Calculated properties

Task: estimate the r2SCAN result for ordered Hf0.25Ti1.75TaFe in C2/m.
Answer: mean distance from Ti to its 13 nearest neighbours 2.910 Å and mean distance from Hf to its 13 nearest neighbours 2.986 Å